## Ta7Mo2Hg [P4/nmm]
r2SCAN+rVV10 results
net magnetization: 0.00 μB/atom

## tetragonal NbZr$_{11}$Cs$_2$Te$_8$ [P4mm, No. 99]
DFT (r2SCAN) results
net magnetization: 0.00 μB/atom

## tetragonal Ru$_4$ScB$_4$ [I4$_1$/acd, No. 142]
DFT (r2SCAN) results
net magnetization: 0.00 μB/atom

## trigonal SnZnCl$_6$ [P312, No. 149]
r2SCAN+rVV10 results
net magnetization: 0.00 μB/atom

## BaYSb [I4/mmm]
r2SCAN+rVV10 results
net magnetization: 0.32 μB/atom

## orthorhombic ZrBr$_4$ [Pca2$_1$, No. 29]
r2SCAN+rVV10 results
net magnetization: 0.00 μB/atom

## Rb2CF6 [P-4]
DFT (r2SCAN) results
net magnetization: 0.00 μB/atom

## rhombohedral Pd$_3$K$_2$As [R-3m, No. 166]
DFT (r2SCAN) results
net magnetization: 0.00 μB/atom

## tetragonal ThCuNSe [P4/nmm, No. 129]
r2SCAN+rVV10 results
net magnetization: 0.00 μB/atom

## Hg2InTaO6 [R-3]
DFT (r2SCAN) results
net magnetization: 0.00 μB/atom

## tetragonal ZnCuAgI$_4$ [I-4, No. 82]
DFT (r2SCAN) results
net magnetization: 0.00 μB/atom

## cubic Bi$_3$Ba [Pm-3m, No. 221]
r2SCAN+rVV10 results
net magnetization: 0.00 μB/atom